Simulation summary

- the reaction CH3N(CH2)NH2* → CH3N(CH)NH2* + H* on Ru(0001): optB88-vdW//rev-vdW-DF2 (remark: the same calculation in rev-vdW-DF2 missed its lab check) activation barrier from the adsorbed reactant 0.57 eV